First-principles data

- silicon substituted for carbon near the interface of SiO2 with the (11-20) face of 4H-SiC, 4H-SiC side of interface 1, depth 2.0 Å, site with 4 Si neighbors: TASK (remark: one site in one model; shallow levels aren't counted; includes a wider rearrangement of the stack) most stable defect charge state at the valence-band edge of 4H-SiC 2 e, equilibrium defect charge with EF aligned to the bottom of the conduction band of 4H-SiC 0.00 e